[harmonic transition-state theory on r2SCAN+rVV10//rev-vdW-DF2] CH3CH2OH(ad) → CH2CH2OH(ad) + H(ad) on Cp/Mo(110) (Cp precoverage 2.3 × 10¹⁴ cm⁻²), surface cell area 1.75 nm² (remark: the same calculation in rev-vdW-DF2 missed its lab check on clean surfaces' barriers): log10(k_f/s⁻¹) at 200 °C = 4.7, log10(k_f/s⁻¹) at 300 °C = 6.0, log10(k_f/s⁻¹) at 400 °C = 6.9, log10 of the backward rate constant in site⁻¹ s⁻¹ at 300 °C and unit coverages = 1.4
[harmonic transition-state theory on rev-vdW-DF2] the reaction Al(N(CH3)2)2(Cp)* → Al(N(CH3)2)2* + (Cp)* on Al-terminated D023-ZrAl3(110) (remark: this method missed its lab check on barriers): log10(k_f/s⁻¹) at 200 °C = 7.5, log10(k_f/s⁻¹) at 300 °C = 8.5, log10(k_f/s⁻¹) at 400 °C = 9.1, log10 of the backward rate constant in site⁻¹ s⁻¹ at 300 °C and unit coverages = 5.2, log10 of the reaction probability per incident gas molecule at 300 °C = 0.0
[harmonic transition-state theory on RPBE//rev-vdW-DF2] c-[C(CH)CHCHCHCH]* → CHCHCHCHCCH* on Ir(100): log10(k_f/s⁻¹) at 200 °C = 4.9, log10(k_f/s⁻¹) at 300 °C = 6.3, log10(k_f/s⁻¹) at 400 °C = 7.4, log10 k_b(300 °C) in s⁻¹, backward reaction = 3.1
[harmonic transition-state theory on rev-vdW-DF2] Ni(TMEDA)Cl2* + Al(CH3)3* → Ni(TMEDA)Cl* + Al(CH3)3Cl* on Al-terminated NiAl(100), tmeda: tetramethylethylenediamine (remark: this method missed its lab check on barriers; the barrier may be far too high, as the path may not begin at the reactant's lowest pose; only an estimate, as no saddle converged): log10 of the forward rate coefficient in s⁻¹ per surface site at 200 °C, for unit coverages of the reactants = 9.9, log10 of the forward rate coefficient in s⁻¹ per surface site at 300 °C, for unit coverages of the reactants = 10.5, log10 of the forward rate coefficient in s⁻¹ per surface site at 400 °C, for unit coverages of the reactants = 10.9
[harmonic transition-state theory on rev-vdW-DF2] elementary step Mo(PF3)6* → Mo(PF3)5* + PF3* over Mo/Si-terminated MoSi2(110) (tetragonal phase) (remark: this method missed its lab check on barriers; only an estimate, as no saddle converged): log10(k_f/s⁻¹) at 200 °C = 0.4, log10(k_f/s⁻¹) at 300 °C = 2.6, log10(k_f/s⁻¹) at 400 °C = 4.2, log10 of the backward rate constant in site⁻¹ s⁻¹ at 300 °C and unit coverages = -9.8, log10 of the reaction probability per incident gas molecule at 300 °C = -10.5
[harmonic transition-state theory on RPBE//rev-vdW-DF2] reaction Si3H8* → SiH3SiHSiH3* + H* on Si-terminated MnP-type RhSi(011) (axes b < a < c) precovered with 4.4 CH2CHCH2 per nm², surface cell area 1.58 nm² (remark: the saddle has no imaginary mode on a rigid slab; the barrier may be too low, as DFT didn't follow the whole path; the reactant is unbound in this method, so this means little): log10(k_f/s⁻¹) at 200 °C = -11.4, log10(k_f/s⁻¹) at 300 °C = -7.4, log10(k_f/s⁻¹) at 400 °C = -4.6
[harmonic transition-state theory on r2SCAN+rVV10//rev-vdW-DF2] the reaction CHC(O)CHC(O)O* → CC(O)CHC(O)O* + H* on Rh(100) (remark: the same calculation in rev-vdW-DF2 missed its lab check on barriers): log10(k_f/s⁻¹) at 200 °C = 7.9, log10(k_f/s⁻¹) at 300 °C = 8.9, log10(k_f/s⁻¹) at 400 °C = 9.6, log10 of the backward rate constant in site⁻¹ s⁻¹ at 300 °C and unit coverages = 6.6
[harmonic transition-state theory on r2SCAN+rVV10//rev-vdW-DF2] CCHCHCO(ads) → CHCHC(ads) + CO(ads) on Pt(111) (remark: the same calculation in rev-vdW-DF2 missed its lab check on barriers): log10(k_f/s⁻¹) at 200 °C = 6.0, log10(k_f/s⁻¹) at 300 °C = 7.2, log10(k_f/s⁻¹) at 400 °C = 8.1, log10 of the backward rate constant in site⁻¹ s⁻¹ at 300 °C and unit coverages = 0.4
[harmonic transition-state theory on r2SCAN+rVV10//rev-vdW-DF2] reaction AlCl3* → AlCl2* + Cl* on Al-terminated RuAl(100) precovered with 1.9 dmbd per nm², 1.61 nm² cell, dmbd: 2,3-dimethylbutadiene (remark: the same calculation in rev-vdW-DF2 missed its lab check on clean surfaces' barriers; the saddle has no imaginary mode on a rigid slab; the layer rearranges into a higher form than its reference, and a lower one may exist; may be too fast, as any rise to the separated fragments isn't counted): log10(k_f/s⁻¹) at 200 °C = 0.5, log10(k_f/s⁻¹) at 300 °C = 2.7, log10(k_f/s⁻¹) at 400 °C = 4.2, common logarithm of the reaction probability per surface collision from the gas phase at 300 °C, layer blocking not included = 0.0
[harmonic transition-state theory on RPBE//rev-vdW-DF2] the reaction RuO(C6H6)* → RuO* + C6H6* on Ru(0001) (remark: an adsorbate's ring lies on the surface, and has nearly left its metal): log10(k_f/s⁻¹) at 200 °C = 9.6, log10(k_f/s⁻¹) at 300 °C = 10.2, log10(k_f/s⁻¹) at 400 °C = 10.6
[harmonic transition-state theory on optB88-vdW//rev-vdW-DF2] reaction of adsorbed Si3H8 with adsorbed fluorine to form adsorbed SiH3SiH2SiH2 and adsorbed HF on Si/Ti-terminated C54-TiSi2(131), with cell axes ordered a < b < c (remark: the same calculation in rev-vdW-DF2 missed its lab check on barriers; only an estimate, as no saddle converged; further bonds break past the saddle): log10 of the forward rate coefficient in s⁻¹ per surface site at 200 °C, for unit coverages of the reactants = -7.8, log10 of the forward rate coefficient in s⁻¹ per surface site at 300 °C, for unit coverages of the reactants = -4.0, log10 of the forward rate coefficient in s⁻¹ per surface site at 400 °C, for unit coverages of the reactants = -1.3
[harmonic transition-state theory on r2SCAN+rVV10//rev-vdW-DF2] the reaction CH3N(CH)CHCH* → CH3NCH* + C2H2* on Co/Si-terminated CoSi2(110) (remark: the same calculation in rev-vdW-DF2 missed its lab check on barriers): log10(k_f/s⁻¹) at 200 °C = 3.8, log10(k_f/s⁻¹) at 300 °C = 5.3, log10(k_f/s⁻¹) at 400 °C = 6.4, log10 of the backward rate constant in site⁻¹ s⁻¹ at 300 °C and unit coverages = 0.2
[harmonic transition-state theory on rev-vdW-DF2] surface reaction HfH(NH2)F_ads → HfHF_ads + NH2_ads at the Hf/N-terminated (100) surface of HfN (remark: this method missed its lab check on barriers): log10(k_f/s⁻¹) at 200 °C = 0.2, log10(k_f/s⁻¹) at 300 °C = 2.5, log10(k_f/s⁻¹) at 400 °C = 4.0, log10 of the backward rate constant in site⁻¹ s⁻¹ at 300 °C and unit coverages = 9.6
[harmonic transition-state theory on rev-vdW-DF2] SiH3CH3* dissociation to SiH2CH3* + H* on the Ni/Si termination of NiSi(111), EtCp-precovered at 1.9 nm⁻², surface cell area 1.54 nm² (remark: this method missed its lab check on clean surfaces' barriers; no saddle was found on the path): log10(k_f/s⁻¹) at 200 °C = 12.9, log10(k_f/s⁻¹) at 300 °C = 13.0, log10(k_f/s⁻¹) at 400 °C = 13.1, log10 of the backward rate constant in site⁻¹ s⁻¹ at 300 °C and unit coverages = 2.8
[harmonic transition-state theory on r2SCAN+rVV10//rev-vdW-DF2] MoCl* dissociation to Mo* + Cl* on Si-terminated Mo3Si(110) at a preadsorbed O density of 5.9 nm⁻², surface cell area 1.35 nm² (remark: the same calculation in rev-vdW-DF2 missed its lab check on clean surfaces' barriers; the barrier may be too high, as the path starts above the reactants' lowest state; the layer rearranges into a higher form than its reference, and a lower one may exist): log10(k_f/s⁻¹) at 200 °C = -0.4, log10(k_f/s⁻¹) at 300 °C = 1.8, log10(k_f/s⁻¹) at 400 °C = 3.4
[harmonic transition-state theory on r2SCAN+rVV10//rev-vdW-DF2] TaI5* → TaI4* + I* step on Al-terminated Al3Ta(110) at a C2H5 precoverage of 5.0 nm⁻², surface cell area 1.4 nm² (remark: the same calculation in rev-vdW-DF2 missed its lab check on clean surfaces' barriers; the layer rearranges into a higher form than its reference, and a lower one may exist; may be too fast, as any rise to the separated fragments isn't counted): log10(k_f/s⁻¹) at 200 °C = 9.7, log10(k_f/s⁻¹) at 300 °C = 10.2, log10(k_f/s⁻¹) at 400 °C = 10.6
[harmonic transition-state theory on optB88-vdW//rev-vdW-DF2] SiH3Cl* → SiH2Cl* + H* step on Ni-terminated δ-Ni2Si(100), indexed with b < a < c, at an Si precoverage of 13.4 nm⁻², surface cell area 1.05 nm² (remark: the same calculation in rev-vdW-DF2 missed its lab check on clean surfaces' barriers; the surface itself rearranges): log10(k_f/s⁻¹) at 200 °C = 5.2, log10(k_f/s⁻¹) at 300 °C = 6.3, log10(k_f/s⁻¹) at 400 °C = 7.1, log10 of the backward rate constant in site⁻¹ s⁻¹ at 300 °C and unit coverages = -2.9, log10 of the reaction probability per incident gas molecule at 300 °C = -4.8
[harmonic transition-state theory on rev-vdW-DF2] reaction CO* → C* + O* on Al-terminated Ni2Al3(10-11) (remark: this method missed its lab check on barriers): log10(k_f/s⁻¹) at 200 °C = 7.4, log10(k_f/s⁻¹) at 300 °C = 8.4, log10(k_f/s⁻¹) at 400 °C = 9.1, log10 of the backward rate constant in site⁻¹ s⁻¹ at 300 °C and unit coverages = -12.9, log10 of the reaction probability per incident gas molecule at 300 °C = 0.0
[harmonic transition-state theory on r2SCAN+rVV10//rev-vdW-DF2] H loss from cyclic CH(SiH)CHCHCHCH* to cyclic CH(Si)CHCHCHCH* and adsorbed H on Si-terminated Mo5Si3(110) (remark: the same calculation in rev-vdW-DF2 missed its lab check on barriers): log10(k_f/s⁻¹) at 200 °C = 8.6, log10(k_f/s⁻¹) at 300 °C = 9.3, log10(k_f/s⁻¹) at 400 °C = 9.8, log10 of the backward rate constant in site⁻¹ s⁻¹ at 300 °C and unit coverages = 7.3
[harmonic transition-state theory on RPBE//rev-vdW-DF2] reaction AlH3(N(CH3)3)* → AlH3* + N(CH3)3* on Al/Cu-terminated θ-CuAl2(101) (remark: a bond is so stretched that an adsorbate may be little more than its pieces; the barrier may be far too high, as the path may not begin at the reactant's lowest pose; it probably has a faster way to split): log10(k_f/s⁻¹) at 200 °C = 8.5, log10(k_f/s⁻¹) at 300 °C = 9.4, log10(k_f/s⁻¹) at 400 °C = 10.0